First-principles data

Calculations on Sr4Al6O12S (I-43m, cubic) with SevenNet-l3i5 (machine-learned potential) yield a B0 of 85 GPa.